1. Cu2RhIrO4 in R-3m: r2SCAN formation energy from the elements -0.7 eV per atom
2. NaPt3P in P4/nmm, (201) surface: r2SCAN workfunction 4.8 eV
3. B19 MoPt, (001) facet: r2SCAN+rVV10 workfunction 5.2 eV
4. SmPaO4 in P4/mmm: r2SCAN formation energy from the elements -4.0 eV per atom
5. CsPbOF in P4/nmm, #129: r2SCAN+rVV10 formation energy from the elements -2.0 eV per atom
6. Ni5S8 in F-43m, #216: PBE volume 16 Å³ per atom
7. PbCdI3 in P-31m, (10-11) surface: r2SCAN+rVV10 (remark: perhaps lowered by a distortion) surface energy per unit area 0.1 J m-2
8. Si: silicon with 3 B, 1 N and 1 H added, and 3 Si removed, in charge state −2, structure 9b799a: PBEsol energy relative to the starting structure 0.43 eV
9. CrB-type ScGa, (111) facet: PBE workfunction 4.0 eV
10. LiAuSb in F-43m, (331) surface: r2SCAN surface energy per unit area 0.7 J m-2
11. ScRhIrSi2 in P4/nmm: PBEsol net magnetization 0.0 μB/atom
12. Ba2Rh5B4 in Fddd, #70: r2SCAN formation energy from the elements -0.5 eV per atom
13. Cs4Al2O5 in P-3m1: r2SCAN crystallographic density Dx 4.77 g/cm³, energy above the convex hull of competing phases 26 meV atom⁻¹, cohesive energy of the solid 4.51 eV per atom
14. Ba2PtAu in Amm2, #38: PBE volume 32 Å³ per atom
15. rock-salt zirconium nitride in Fm-3m, #225: r2SCAN net magnetization 0.0 μB/atom
16. ordered Mg0.5Zn0.5Se in Pna2_1, #33: r2SCAN+rVV10 theoretical bandgap energy 2.6 eV